{"formula": "CdI2-type PtSe2", "xc": "vdW-DF-C09", "mean density of states in a window of roughly ±0.2 eV centred on EF [states/eV per atom]": 0.243}